* La1 O6 Ru1 Sb1 (112̄0) (P312, No. 149), film 5.3 angstroms in thickness: r²SCAN surface energy σ 1.1 J/m^2
* Ga2 S1 Se3 Zn1 (P1, No. 1), Va_Se× defect (site 1 of 3), pure-element reservoirs, 35-atom supercell: HSE (remark: doubtful: it includes the strain energy of another functional's geometry) E_form 2.7 eV